Al1 Bi2 In1 (No. 166), uniaxial strain ∥ [0001]: -3%
functional: DFT-PBE
volume: 29.2 Å³/atom

Ga3 In1 N5 Y1 (No. 44)
functional: MACE-MPA-0 (machine-learned potential)
heat of formation: -0.25 eV per atom